1. LuMnC2 (No. 194), without spin polarization: DFT (r2SCAN) volumetric mass density 9.74 g/cc, E_coh per atom 5.87 eV/atom, DOS at the Fermi level 0.817 per eV per atom